Calculations on a Si atom (bonded to 3 H and Si; 2.1 Å above the adsorbate-free surface's top heavy atom) of intact adsorbed Si2H6 on (001) facet of monoclinic-phase HfO2, fluorinated to 7.6 bridging F per nm² (0.95 nm⁻² coverage) with r²SCAN+rVV10 (remark: one of several forms of this termination; the surface is metastable, as it has a lower form) yield a shortest bond length Si-H of 1.48 Å, a longest bond length Si-H of 1.51 Å and a bond length Si-Si of 2.34 Å.